Computed values

## SnSiGe2 (R3m), (11-20) surface, 8.4 Å film, hydrogen-capped
DFT-PBE results
slab thickness between the outermost non-H nuclei: 6.490 Å
minimum pair distance r_min (H atoms omitted): 2.420 Å

## PtPdNi₂ (110) surface (Pmmm, no. 47), 8.7 Å thick film
DFT (LDA) results
near-Fermi-level density of states (DOS, window half-width ≈ 0.2 eV): 1.820 states/eV per atom
spin polarization around the Fermi energy: -58.80 %
maximum site-projected spin moment: 0.781 μ_B

## CsRbIn₂Br₃F₃ (R3m, no. 160)
PET-MAD-S 1.6 (machine-learned potential) results
formation enthalpy: -2.09 eV/atom

## Nb₃Sb (P4₂/mmc, no. 131), point defect Cᵢ⁰, -2.4% biaxial (001) strain, 32-atom supercell, Nb-rich conditions
DFT-PBEsol results
remark: doubtful: it includes the strain energy of another functional's geometry
E_f: 2.89 eV

## TiO₂(B) (C2/m, no. 12), (100) slab, 17.5 Å thick film
vdW-DF-cx results
remark: doubtful: a label or description may not fit the structure that was computed
ionisation energy: 5.86 eV
experiment: TiO2 (anatase, I41/amd): ionisation energy = 7.3 eV (valence band maximum relative to vacuum)

## FePdSi₄ (R3̄m, no. 166), point defect V_Si⁰ (7-fold site), calculated in a cell of 24 atoms
DFT-PBEsol results
near-Fermi-level density of states (DOS, window half-width ≈ 0.4 eV): 0.470 states/eV per atom

## alpha-cristobalite SiO₂ (P4₁2₁2, no. 92)
DFT-r2SCAN results
hole eff. mass (directional harmonic avg.): 1.872 m_e

## BaSrHfZrO6 (F-43m)
SCAN results
remark: doubtful: it includes the strain energy of another functional's geometry
mixing energy relative to BaSrHf₂O₆ and BaSrZr₂O₆ in the Fm3̄m structure: -0.365 meV per atom

## rock-salt ZnO (Fm-3m), (001) surface, 12.8 Å film
DFT-PBE results
EA: 4.29 eV
experiment: ZnO (P63mc): electron affinity = 4.2 eV (approximate)

## Fe₂CoNiB₄ (Pm, no. 6)
DFT-PBE results
a-axis lattice constant: 3.973 Å
lattice constant b: 2.984 Å
c-axis lattice parameter: 5.321 Å

## cubic SrTiO₃ (Pm3̄m, no. 221), point defect Ga_Ti, sublattice concentration 1/7
DFT-PBEsol results
substitution energy: 5.72 eV

## ordered Cd₀.₂₅Zn₀.₇₅S₀.₅Se₀.₅ (Cm, no. 8), point defect V_S⁰ (next to 3 Cd and 1 Zn), 32-atom supercell, +2.4% in-plane biaxial strain, (112̄0)-oriented in the ordered crystal's frame, pure-element reservoirs
r2SCAN+D4 results
remark: doubtful: it includes the strain energy of another functional's geometry
E_f: 3.03 eV